DFT results

- Cs2H2Te in C2/c, +2% biaxial strain in the (010) plane: DFT-PBEsol total energy per atom referenced to zero strain 0.964 meV atom⁻¹, ⟨σ∥⟩ (tension positive) 0.245 GPa